DFT results

Calculations on the reaction Si-O + HCl → Si-Cl + H-O of one molecule with one Si-O bond in amorphous SiO2 of ordinary density, built by bond switching (at one 1.61 Å bond picked as typical, with the attacked Si bonded to 4 O, and the leaving O to 2 Si at an angle of 146° to the bond) with PBE0-D3(BJ) on r2SCAN+rVV10 geometries (remark: not checked against measurements; the glass is a bond-switching model) yield a reactant complex energy with respect to the isolated molecule and the empty glass of 0.73 eV. With r2SCAN+rVV10, we obtain for the reaction Si-O + NH3 → Si-NH2 + H-O of one molecule with one Si-O bond in Zn₂SiO₄ in the amorphous state (one typical bond, r(Si–O) = 1.64 Å, CN(attacked Si) = 4 O, CN(leaving O) = 1 Si + 2 Zn, θ at O = 121°, 125° relative to the bond) (remark: not checked against measurements; a learned potential made the glass; other bonds change too; the search is unsure in glasses with a metal) a reactant complex energy with respect to the isolated molecule and the empty glass of 0.81 eV. Calculations on the reaction Se-Se + H2 → Se-H + H-Se of one molecule with one Se-Se bond in As₂Se₃ in the amorphous state (one 2.37 Å target bond screened for a low TS, attacked Se coordinated by 1 Se and 1 As, leaving Se coordinated by 1 Se and 1 As at 86° to the bond) with r2SCAN on r2SCAN+rVV10 geometries (remark: not checked against measurements; a learned potential made the glass) yield a reactant complex energy with respect to the isolated molecule and the empty glass of 0.15 eV. Calculations on the reaction Si-N + H2S → Si-SH + H-N of one molecule with one Si-N bond in a-SiOCN containing 11 at.% H (Si₄₀O₄₀N₁₈C₁₀H₁₄ cell) (single site selected for a low product, r(Si–N) = 1.75 Å, 2 O + 2 N on the attacked Si, 3 Si on the leaving N, angles to the bond 125°/126°) with rev-vdW-DF2 on r2SCAN+rVV10 geometries (remark: not checked against measurements; the glass is a bond-switching model) yield a reactant complex energy with respect to the isolated molecule and the empty glass of -0.56 eV. Calculations on the reaction Si-C + HBr → Si-Br + H-C of one molecule with one Si-C bond in hydrogenated amorphous silicon carbide (SiC:H) with 42% H (modelled as Si40C44H60) (at one 1.88 Å bond picked for a low transition state, with the attacked Si bonded to 3 C and 1 Si, and the leaving C to 2 H and 2 Si at angles of 111°, 111° and 112° to the bond) with r2SCAN on r2SCAN+rVV10 geometries (remark: not checked against measurements; the glass is a bond-switching model) yield a reactant complex energy with respect to the isolated molecule and the empty glass of 0.04 eV. Calculations on the reaction Si-O + CH3OH → Si-OCH3 + H-O of one molecule with one Si-O bond in B- and P-doped silica glass with B:P:Si = 3:2:14 (simulated as Si₂₈B₆P₄O₇₅) (at one 1.63 Å bond selected for a low transition-state energy, attacked Si coordinated by 4 O, leaving O by 1 P and 1 Si, Si–O–P angle 151°) with PBE0-D3(BJ) on r2SCAN+rVV10 geometries (remark: not checked against measurements; the glass is a bond-switching model) yield a reactant complex energy with respect to the isolated molecule and the empty glass of -0.55 eV. With r2SCAN+rVV10, we obtain for the reaction B-O + H2 → B-H + H-O of one molecule with one B-O bond in borosilicate glass with four B to 15 Si (modelled as Si30B8O72) (at one 1.36 Å bond picked as typical, with the attacked B bonded to 3 O, and the leaving O to 1 B and 1 Si at an angle of 149° to the bond) (remark: not checked against measurements; the glass is a bond-switching model) a reactant complex energy with respect to the isolated molecule and the empty glass of -0.09 eV. Calculations on the reaction Ge-Se + HCl → Ge-Cl + H-Se of one molecule with one Ge-Se bond in amorphous GeSe (at one 2.55 Å bond picked for a low transition state, with the attacked Ge bonded to 2 Se, and the leaving Se to 2 Ge at an angle of 107° to the bond) with r2SCAN+rVV10 (remark: not checked against measurements; a learned potential made the glass) yield a reactant complex energy with respect to the isolated molecule and the empty glass of 0.05 eV. With r2SCAN+rVV10, we obtain for the reaction Zr-O + CH3OH → Zr-OCH3 + H-O of one molecule with one Zr-O bond in ZrO₂ in the amorphous state (one bond chosen for a low-lying TS, d(Zr–O) = 2.02 Å, ∠Zr–O–Zr = 130° and 132° from this bond, 6 O on the attacked Zr, 3 Zr on the leaving O) (remark: not checked against measurements; a learned potential made the glass; other bonds change too; the search is unsure in glasses with a metal) a reactant complex energy with respect to the isolated molecule and the empty glass of 0.27 eV. With r2SCAN+rVV10, we obtain for the reaction Si-O + NH3 → Si-NH2 + H-O of one molecule with one Si-O bond in ZrSiO₄ in the amorphous state (one typical bond, r(Si–O) = 1.68 Å, CN(attacked Si) = 4 O, CN(leaving O) = 2 Si + 1 Zr, θ at O = 87°, 123° relative to the bond) (remark: not checked against measurements; a learned potential made the glass; other bonds change too; the search is unsure in glasses with a metal) a reactant complex energy with respect to the isolated molecule and the empty glass of -0.25 eV. With PBE0-D3(BJ) on r2SCAN+rVV10 geometries, we obtain for the reaction Si-O + HBr → Si-Br + H-O of one molecule with one Si-O bond in Si₄O₅N₂ in the amorphous state (attack at the Si of one SiO3N1 unit, 1.64 Å bond taken as typical, leaving O shared by 2 Si with a bridging angle of 117°) (remark: not checked against measurements; a learned potential made the glass) a reactant complex energy with respect to the isolated molecule and the empty glass of 1.27 eV. Calculations on the reaction Al-O + H2 → Al-H + H-O of one molecule with one Al-O bond in amorphous Zr2Al2O7 (at one 2.08 Å bond picked as typical, with the attacked Al bonded to 5 O, and the leaving O to 2 Al and 2 Zr at angles of 91°, 94° and 109° to the bond) with PBE0-D3(BJ) on r2SCAN+rVV10 geometries (remark: not checked against measurements; a learned potential made the glass; the search is unsure in glasses with a metal) yield a reactant complex energy with respect to the isolated molecule and the empty glass of 0.78 eV. Calculations on the reaction Nb-O + HF → Nb-F + H-O of one molecule with one Nb-O bond in Nb₂O₅ in the amorphous state (scission of a representative 1.83 Å bond, with 5 O around the attacked niobium and 2 Nb subtending 136° at the leaving oxygen) with rev-vdW-DF2 on r2SCAN+rVV10 geometries (remark: not checked against measurements; a learned potential made the glass; the search is unsure in glasses with a metal) yield a reactant complex energy with respect to the isolated molecule and the empty glass of -0.48 eV. Calculations on the reaction Si-N + H2 → Si-H + H-N of one molecule with one Si-N bond in Hf₂Si₂O₅N₂ in the amorphous state (at one 1.74 Å bond picked as typical, with the attacked Si bonded to 1 O and 3 N, and the leaving N to 2 Si and 1 Hf at angles of 91° and 138° to the bond) with r2SCAN on r2SCAN+rVV10 geometries (remark: not checked against measurements; a learned potential made the glass; the search is unsure in glasses with a metal) yield a reactant complex energy with respect to the isolated molecule and the empty glass of -0.10 eV.